{"compound": "Ca6MgGa5", "space_group": "Cmmm", "method": "r²SCAN", "unscreened plasma energy of free electrons [eV]": 4.77, "least unscreened plasma energy over polarisations [eV]": 4.06, "lowest plasmon [eV]": 11.13, "plasmonic quality −ε1/ε2 at 633 nm": 0.52, "sunlight absorbed by an opaque piece [%]": 34, "daylight through a 10 nm film [%]": 33}
{"compound": "YAu2", "space_group": "Cmcm", "method": "r²SCAN", "unscreened plasma energy of free electrons [eV]": 4.66, "least unscreened plasma energy over polarisations [eV]": 3.69, "lowest plasmon [eV]": 11.69, "plasmonic quality −ε1/ε2 at 633 nm": 1.1, "sunlight absorbed by an opaque piece [%]": 34, "daylight through a 10 nm film [%]": 42}
{"compound": "Zr3C2", "space_group": "C2/m", "method": "r²SCAN", "unscreened plasma energy of free electrons [eV]": 3.49, "least unscreened plasma energy over polarisations [eV]": 2.91, "lowest plasmon [eV]": 16.85, "sunlight absorbed by an opaque piece [%]": 53, "daylight through a 10 nm film [%]": 33, "width of hyperbolic range [eV]": 0.00}
{"compound": "La2NiAg", "space_group": "P4/mmm", "method": "r²SCAN", "unscreened plasma energy of free electrons [eV]": 4.83, "least unscreened plasma energy over polarisations [eV]": 4.61, "lowest plasmon [eV]": 11.03, "plasmonic quality −ε1/ε2 at 633 nm": 0.07, "sunlight absorbed by an opaque piece [%]": 43, "daylight through a 10 nm film [%]": 27}
{"compound": "Sr2ZnGa4Al3", "space_group": "P-4m2", "method": "r²SCAN", "unscreened plasma energy of free electrons [eV]": 4.51, "least unscreened plasma energy over polarisations [eV]": 2.35, "lowest plasmon [eV]": 12.89, "sunlight absorbed by an opaque piece [%]": 41, "daylight through a 10 nm film [%]": 16, "width of hyperbolic range [eV]": 0.15}
{"compound": "MgNi4P2", "space_group": "R-3m", "method": "r²SCAN", "unscreened plasma energy of free electrons [eV]": 5.17, "least unscreened plasma energy over polarisations [eV]": 3.92, "lowest plasmon [eV]": 19.30, "sunlight absorbed by an opaque piece [%]": 40, "daylight through a 10 nm film [%]": 28, "width of hyperbolic range [eV]": 0.00}
{"compound": "Gd3GaO", "space_group": "Pm-3m", "method": "r²SCAN", "unscreened plasma energy of free electrons [eV]": 2.33, "lowest plasmon [eV]": 9.00, "plasmonic quality −ε1/ε2 at 633 nm": 0.25, "sunlight absorbed by an opaque piece [%]": 44, "daylight through a 10 nm film [%]": 26, "mean interband ε2 from 800 to 2500 nm": 28}
{"compound": "LaPd4As3", "space_group": "P4/mmm", "method": "r²SCAN", "unscreened plasma energy of free electrons [eV]": 4.39, "least unscreened plasma energy over polarisations [eV]": 3.80, "lowest plasmon [eV]": 13.72, "plasmonic quality −ε1/ε2 at 633 nm": 0.18, "sunlight absorbed by an opaque piece [%]": 45, "daylight through a 10 nm film [%]": 36}
{"compound": "Sc2Pt2GeSi3", "space_group": "Cm", "method": "r²SCAN", "unscreened plasma energy of free electrons [eV]": 3.13, "least unscreened plasma energy over polarisations [eV]": 3.02, "lowest plasmon [eV]": 18.44, "sunlight absorbed by an opaque piece [%]": 46, "daylight through a 10 nm film [%]": 19, "width of hyperbolic range [eV]": 0.00}
{"compound": "Sc8Ru2In", "space_group": "Imm2", "method": "r²SCAN", "unscreened plasma energy of free electrons [eV]": 1.74, "least unscreened plasma energy over polarisations [eV]": 1.19, "lowest plasmon [eV]": 12.99, "sunlight absorbed by an opaque piece [%]": 48, "daylight through a 10 nm film [%]": 22, "width of hyperbolic range [eV]": 0.00}
{"compound": "Ta14WRu", "space_group": "Cmmm", "method": "r²SCAN", "unscreened plasma energy of free electrons [eV]": 5.76, "least unscreened plasma energy over polarisations [eV]": 4.28, "lowest plasmon [eV]": 22.48, "plasmonic quality −ε1/ε2 at 633 nm": 0.16, "sunlight absorbed by an opaque piece [%]": 35, "daylight through a 10 nm film [%]": 25}
{"compound": "BaNiSi", "space_group": "P213", "method": "r²SCAN", "unscreened plasma energy of free electrons [eV]": 2.16, "lowest plasmon [eV]": 11.66, "sunlight absorbed by an opaque piece [%]": 49, "daylight through a 10 nm film [%]": 23, "mean interband ε2 from 800 to 2500 nm": 23}
{"compound": "TaNb2Ru", "space_group": "F-43m", "method": "r²SCAN", "unscreened plasma energy of free electrons [eV]": 5.78, "lowest plasmon [eV]": 11.04, "plasmonic quality −ε1/ε2 at 633 nm": 0.26, "sunlight absorbed by an opaque piece [%]": 32, "daylight through a 10 nm film [%]": 15, "mean interband ε2 from 800 to 2500 nm": 63}
{"compound": "TaIr", "space_group": "P21/m", "method": "r²SCAN", "unscreened plasma energy of free electrons [eV]": 5.38, "least unscreened plasma energy over polarisations [eV]": 4.05, "lowest plasmon [eV]": 15.37, "sunlight absorbed by an opaque piece [%]": 44, "daylight through a 10 nm film [%]": 20, "width of hyperbolic range [eV]": 0.00}
{"compound": "BaRh12Si6", "space_group": "R-3m", "method": "r²SCAN", "unscreened plasma energy of free electrons [eV]": 3.14, "least unscreened plasma energy over polarisations [eV]": 3.08, "lowest plasmon [eV]": 17.63, "sunlight absorbed by an opaque piece [%]": 44, "daylight through a 10 nm film [%]": 27, "width of hyperbolic range [eV]": 0.00}
{"compound": "LaCuAuSn2", "space_group": "P4/nmm", "method": "r²SCAN", "unscreened plasma energy of free electrons [eV]": 4.24, "least unscreened plasma energy over polarisations [eV]": 3.89, "lowest plasmon [eV]": 12.01, "plasmonic quality −ε1/ε2 at 633 nm": 0.14, "sunlight absorbed by an opaque piece [%]": 40, "daylight through a 10 nm film [%]": 23}
{"compound": "CaCuIn", "space_group": "P-62m", "method": "r²SCAN", "unscreened plasma energy of free electrons [eV]": 5.06, "least unscreened plasma energy over polarisations [eV]": 4.55, "lowest plasmon [eV]": 2.70, "width of clear window above plasmon [eV]": 0.00, "plasmonic quality −ε1/ε2 at 633 nm": 0.54, "sunlight absorbed by an opaque piece [%]": 32}
{"compound": "Nb12Rh3Ir", "space_group": "Pmmm", "method": "r²SCAN", "unscreened plasma energy of free electrons [eV]": 3.82, "lowest plasmon [eV]": 10.69, "plasmonic quality −ε1/ε2 at 633 nm": 0.15, "sunlight absorbed by an opaque piece [%]": 33, "daylight through a 10 nm film [%]": 11, "width of hyperbolic range [eV]": 0.00}
{"compound": "TiNb5Rh6", "space_group": "Immm", "method": "r²SCAN", "unscreened plasma energy of free electrons [eV]": 3.04, "least unscreened plasma energy over polarisations [eV]": 2.43, "lowest plasmon [eV]": 10.28, "plasmonic quality −ε1/ε2 at 633 nm": 0.03, "sunlight absorbed by an opaque piece [%]": 38, "daylight through a 10 nm film [%]": 18}
{"compound": "CaMg2Sn2", "space_group": "I4/mmm", "method": "r²SCAN", "unscreened plasma energy of free electrons [eV]": 3.27, "least unscreened plasma energy over polarisations [eV]": 2.97, "lowest plasmon [eV]": 11.98, "sunlight absorbed by an opaque piece [%]": 51, "daylight through a 10 nm film [%]": 19, "width of hyperbolic range [eV]": 0.00}
{"compound": "ZrPd2Pt8", "space_group": "C2/m", "method": "r²SCAN", "unscreened plasma energy of free electrons [eV]": 3.35, "least unscreened plasma energy over polarisations [eV]": 3.21, "plasmonic quality −ε1/ε2 at 633 nm": 0.65, "sunlight absorbed by an opaque piece [%]": 29, "daylight through a 10 nm film [%]": 18, "width of hyperbolic range [eV]": 0.00}
{"compound": "BaPdZn", "space_group": "P-6m2", "method": "r²SCAN", "unscreened plasma energy of free electrons [eV]": 4.00, "least unscreened plasma energy over polarisations [eV]": 3.28, "lowest plasmon [eV]": 6.20, "plasmonic quality −ε1/ε2 at 633 nm": 0.39, "sunlight absorbed by an opaque piece [%]": 45, "daylight through a 10 nm film [%]": 37}
{"compound": "ThSi", "space_group": "Pnma", "method": "r²SCAN", "unscreened plasma energy of free electrons [eV]": 2.85, "least unscreened plasma energy over polarisations [eV]": 2.53, "lowest plasmon [eV]": 14.99, "plasmonic quality −ε1/ε2 at 633 nm": 0.11, "sunlight absorbed by an opaque piece [%]": 40, "daylight through a 10 nm film [%]": 24}
{"compound": "BaPt2Ga", "space_group": "Pmmn", "method": "r²SCAN", "unscreened plasma energy of free electrons [eV]": 4.20, "least unscreened plasma energy over polarisations [eV]": 1.46, "lowest plasmon [eV]": 22.99, "plasmonic quality −ε1/ε2 at 633 nm": 0.30, "sunlight absorbed by an opaque piece [%]": 45, "daylight through a 10 nm film [%]": 35}